Simulation summary

## AuCu3 contact on c-BN (110)
r2SCAN with HSE06 band edges results
remark: this method failed its lab check
electron barrier: 2.56 eV
hole barrier: 3.22 eV